compound	symmetry	case	theory	remark	result
rhombohedral InGa₆P₇	R3m	substitutional Pb on the Ga site (site 1 of 6), 1-in-18 replacement	MACE-MPA-0 (machine-learned potential)	-	ΔE_sub 1.94 eV
Pd3CuIn2	P4/mmm	-	r2SCAN meta-GGA	-	lattice parameter along the a axis 3.272 Å; length of lattice vector c 8.967 Å; theoretical density 10.59 g/cm³; nearest-neighbor distance averaged over all atoms 2.733 Å; minimum interatomic distance 2.692 Å
trigonal HfSnSe₂Te₂	P3̄m1	-	rVV10	-	mean density of states in a window of roughly ±0.4 eV centred on EF 0.233 states/eV per atom
monoclinic YAgS₂	P2/m	substitutional Cu on the Ag site, 1-in-8 replacement	MACE-MPA-0 (machine-learned potential)	-	ΔE_sub 0.09 eV
ordered Hf₀.₅Zr₀.₅TaSi	-	(100) film, ≈8-Å-thick layer	HISS	-	work function 4.24 eV
TaRh₃	-	(111) film, ~11 Å thick, outermost Rh replaced by Pd	WC	-	calculated band-gap energy 0.00 eV
cubic NbFeIrAl	F4̄3m	(110) facet, d_slab = 4.3 Å	r²SCAN+rVV10	-	net spin moment 0.35 μB/atom
orthorhombic NbRuAu	Cmcm	(100) facet, d_slab = 6.1 Å	r2SCAN meta-GGA	-	calculated band-gap energy 0.00 eV
tetragonal Co₂TlSe₂	I4/mmm	(101) facet, d_slab = 3.6 Å	HSE06 hybrid DFT	doubtful	work function 4.89 eV
LiSO3F	C2/m	-	r²SCAN+rVV10	-	calculated band-gap energy 6.83 eV
trigonal IrCo	P3̄m1	(101̄0) facet, d_slab = 6.9 Å	HISS	doubtful	work function 4.97 eV
triclinic In₃TiGa₅Sb₉	P1	dopants on nearby sites	DFT (PBEsol)	-	E_int of the pair (< 0 for attraction) -0.059 eV